Relaxed structures from a DFT study of N on B's site next to O on N's site in BN (P63/mmc); at the measured lattice

They can include metastable forms, forms that only their symmetry keeps from distorting, and reference structures, such as a clean host or a free molecule. Many lattices were held, and may come from another functional. Learned potentials proposed many of the starting structures, and made any amorphous part.

A supercell with the defect (83 B, 84 N and 1 O atoms, charge +1), relaxed in r2SCAN:
168
Lattice="-8.764 6.5056 -6.661 -8.764 6.5056 6.661 8.764 6.5056 -6.661" pbc="T T T"
N -1.297 13.747 -11.671
B -1.368 12.329 -11.648
N -0.144 11.521 -11.468
B -6.275 13.714 -8.37
N -5.023 14.438 -8.363
B -5.022 15.883 -8.371
N -6.274 16.607 -8.381
B -6.276 9.377 -8.32
B -3.773 9.377 -8.303
B -1.267 9.378 -8.27
B 1.237 9.378 -8.295
B 3.741 9.377 -8.328
N -5.023 10.1 -8.318
N -2.52 10.101 -8.294
N -0.017 10.101 -8.255
N 2.488 10.1 -8.318
B -5.024 11.545 -8.329
B -2.521 11.547 -8.294
B -0.015 11.546 -8.269
N -6.275 12.268 -8.35
N -3.771 12.269 -8.323
N -1.267 12.269 -8.295
B -3.771 13.715 -8.337
B -1.267 13.716 -8.307
N -2.519 14.438 -8.329
O -7.283 15.744 -5.627
B -7.422 14.426 -5.242
B -6.217 16.531 -5.239
N -6.22 13.681 -5.065
N -4.975 15.855 -5.057
N -6.323 4.966 -5.041
N -3.786 5.028 -5
N -1.277 5.049 -4.988
N 1.222 5.068 -5.003
N 3.709 5.086 -5.025
N 6.177 5.11 -5.013
B -5.05 5.725 -4.999
B -2.532 5.762 -4.99
B -0.031 5.784 -4.996
B 2.458 5.807 -5.015
B 4.927 5.837 -5.026
N -5.052 7.173 -4.97
N -2.533 7.204 -4.985
N -0.025 7.227 -4.998
N 2.475 7.251 -5.014
N 4.967 7.269 -5.026
B -8.794 7.938 -4.964
B -6.296 7.901 -4.963
B -3.788 7.91 -4.975
B -1.279 7.938 -4.988
B 1.222 7.964 -5.003
B 3.718 7.991 -5.018
B 6.219 7.988 -5.017
N -8.782 9.384 -4.974
N -6.288 9.352 -4.973
N -3.777 9.355 -4.972
N -1.268 9.381 -4.983
N 1.238 9.408 -4.999
N 3.742 9.432 -5.008
B -10.022 10.14 -4.984
B -7.526 10.101 -4.979
B -5.024 10.073 -4.971
B -2.521 10.089 -4.975
B -0.016 10.117 -4.988
B 2.487 10.142 -4.998
N -5.007 11.518 -4.971
N -2.505 11.534 -4.973
N -10.005 11.599 -4.977
N -7.516 11.555 -4.998
N -0.003 11.562 -4.982
B -6.245 12.243 -4.997
B -3.752 12.248 -4.977
B -8.748 12.315 -4.999
B -1.255 12.272 -4.977
N -3.736 13.693 -4.99
N -1.246 13.718 -4.975
N -8.725 13.799 -5.038
B -4.971 14.408 -5.049
B -2.493 14.433 -4.977
B -7.544 5.709 -4.902
N -7.563 7.156 -4.933
B -9.97 14.504 -4.904
N -10.046 16.04 -4.811
N -8.952 16.731 -4.547
B -2.519 2.872 -1.664
B -0.015 2.872 -1.661
N -3.771 3.594 -1.666
N -1.267 3.595 -1.661
N 1.237 3.595 -1.664
B -3.771 5.039 -1.661
B -1.267 5.04 -1.669
B 1.237 5.04 -1.68
N -5.024 5.762 -1.656
N -2.519 5.763 -1.661
N -0.015 5.763 -1.679
B -5.024 7.208 -1.652
B -2.519 7.208 -1.665
B -0.015 7.207 -1.697
N -8.779 7.933 -1.651
N -6.276 7.932 -1.651
N -3.771 7.931 -1.652
N -1.267 7.931 -1.674
N 1.237 7.93 -1.72
B -11.282 9.379 -1.673
B -8.779 9.379 -1.657
B -6.276 9.378 -1.656
B -3.773 9.376 -1.657
B -1.266 9.376 -1.68
B 1.238 9.376 -1.709
N -12.534 10.101 -1.69
N -10.031 10.102 -1.665
N -7.527 10.101 -1.661
N -5.024 10.1 -1.657
N -2.519 10.099 -1.652
N -0.015 10.1 -1.692
B -15.038 11.545 -1.695
B -12.534 11.546 -1.678
B -10.03 11.547 -1.663
B -7.527 11.547 -1.665
B -5.024 11.546 -1.666
B -2.52 11.545 -1.662
B -0.015 11.544 -1.68
N -13.787 12.269 -1.677
N -11.283 12.27 -1.665
N -8.779 12.27 -1.665
N -6.275 12.269 -1.671
N -3.771 12.268 -1.661
N -1.267 12.268 -1.653
B -13.788 13.714 -1.66
B -8.777 13.715 -1.652
B -6.275 13.715 -1.669
B -3.771 13.715 -1.668
B -1.267 13.715 -1.659
N -15.039 14.437 -1.657
N -12.535 14.438 -1.65
N -7.527 14.439 -1.66
N -5.023 14.437 -1.672
N -2.519 14.437 -1.661
B -6.274 5.039 -1.647
N -7.528 5.763 -1.642
B -7.527 7.21 -1.643
B -11.284 13.714 -1.649
N -10.031 14.439 -1.645
B -5.047 10.148 1.645
N -2.517 2.923 1.661
B -3.767 3.653 1.661
N -6.26 5.081 1.671
N -3.745 5.103 1.674
B -7.517 5.79 1.677
B -5.007 5.808 1.677
B -2.488 5.825 1.689
N -7.51 7.235 1.676
N -4.998 7.256 1.683
N -2.468 7.296 1.724
B -8.765 7.948 1.68
B -6.265 7.966 1.672
B -3.754 7.983 1.693
N -11.263 9.374 1.688
N -8.772 9.394 1.676
N -6.277 9.412 1.66
N -3.78 9.431 1.65
B -12.508 10.09 1.666
B -10.023 10.11 1.681
B -7.533 10.129 1.664
B -2.592 10.199 1.673
N -7.528 5.763 4.99
B -7.527 7.209 4.998
N -8.779 7.932 5.007
